DFT results

- Pd2 Pt2 Ru1 [No. 166]: r2SCAN plasma energy 6.23 eV, vF,rms 3.86 ×10⁵ m/s, ρλ 5.72 ×10⁻¹⁶ Ω m², lowest plasma frequency ωp 5.07 eV, highest plasma frequency ωp in any direction 6.74 eV, ρλ product along the best axis 4.86 ×10⁻¹⁶ Ω m²
- Ag1 Cu4 Pd15 [No. 123]: r2SCAN mean atomic volume 14.4 Å³/atom
- Ag1 Ge2 Sb1 Te4 [No. 42]: r²SCAN+rVV10 shortest Ge–Te distance 2.81 angstrom, shortest Sb–Te distance 2.85 angstrom, shortest Ag–Te distance 2.86 angstrom
- Cd1 Cl2 Hg1 [No. 166]: r²SCAN+rVV10 mean atomic volume 30.9 Å³/atom
- Cu5 Fe1 Sc6 [No. 71]: r2SCAN largest sphere-integrated spin magnetisation 1.62 Bohr magnetons
- Sc8CP3Te4 [R-3m]: r2SCAN EFG Vzz (C) 0.06 ×10²¹ V/m², ηQ(C) 0.00, EFG Vzz (P) -0.45 ×10²¹ V/m², ηQ(P) 0.91
- Ba1 Ce1 Cl6 Li1 [No. 163]: r²SCAN+U total magnetic moment per atom 0.11 μB/atom
- Na3UI2Cl6 [C2/m]: r²SCAN+U μ0M 0.030 T
- Ba2 Mn3 O8 Y1 [No. 123]: r²SCAN+U shear modulus G 81.9 GPa, modulus of elasticity in tension 206 GPa, negative ratio of transverse to axial strain 0.26, D_calc 6.10 g/cm³, B 139 GPa, universal elastic anisotropy (AU) 0.46
- Sc2SnP [R-3m]: r2SCAN plasma energy 3.63 eV, vF,rms 5.54 ×10⁵ m/s, ρλ 21.7 ×10⁻¹⁶ Ω m², lowest plasma frequency ωp 2.29 eV, highest plasma frequency ωp in any direction 4.15 eV, ρλ product along the best axis 17.5 ×10⁻¹⁶ Ω m²
- Li4 Mn3 S8 Ta1 [No. 166]: r2SCAN enthalpy of formation -1.23 eV per atom
- Ba3 Po1 Se2 [No. 164]: r²SCAN+rVV10 electron DOS effective mass 1.0 m_0, effective density of states in the conduction band at 300 K 2.5e+19 cm⁻³, E_CB2 − E_CB1 1.27 eV, mh 1.0 m_0, valence-band density-of-states effective mass 1.7 m_0, NV (300 K) 5.6e+19 cm⁻³
- Mo3Al2Ge4 [C2]: r2SCAN EFG Vzz (Al) -1.83 ×10²¹ V/m², ηQ(Al) 0.40, abs(CQ) for Al 6.49 MHz, highest pure quadrupole resonance frequency of aluminum 1.89 MHz
- As2 Ca1 Cd1 Na2 [No. 26]: r2SCAN Eg (r2SCAN, no SOC) 0.70 eV
- As1 Rh5 Zr2 [No. 55]: r2SCAN Im ε_inter at ħω = 0.5 eV 57, Im ε_inter at ħω = 0.75 eV 38, Im ε_inter at ħω = 1 eV 30, Im ε_inter at ħω = 1.25 eV 34, Im ε_inter at ħω = 1.5 eV 31, Im ε_inter at ħω = 2 eV 28
- Ca2LaCu2Ge2 [R-3m]: r²SCAN+rVV10 C11 102 GPa, C12 24.4 GPa, C13 22.6 GPa, C33 41.7 GPa, C44 13.7 GPa, C14 3.9 GPa